Compound; Symmetry; Case; Functional; Calculated electronic band gap [eV]
monoclinic AlB2N3; Cm; +2.4% (001) biaxial strain, out-of-plane dimension fixed; HSE06@PBE; 4.22
tetragonal VSi5C6; P-4m2; under 5 GPa pressure; PBE; 0.00
monoclinic Cd2HgZnS4; Cm; -; LDA; 0.21
hexagonal CsBa2; P63/mmc; -; PW91; 0.00